Task: estimate the rVV10 result for C5H3At2N (space group Fmm2, no. 42).
Answer: volume 16.4 Å³ per atom

Q: What does HSEsol give for AuCuLu2 (space group Pmc21, no. 26)?
A: The theoretical band gap is 0.00 eV.

Task: estimate the DFT (r2SCAN) result for PbSnTe2 (space group C2/m, no. 12).
Answer: energy relative to the C2/m order 0.445 meV/atom

Q: What does DFT (PBEsol) give for GaMn2Zn (space group I4/mmm, no. 139)?
A: The density is 8.120 g/cm³, the mean distance to the nearest neighbour is 2.514 Å, the lattice constant a is 3.555 Å, the lattice constant c is 15.85 Å and the mean distance from the Mn site to its 12 nearest neighbours is 2.582 Å.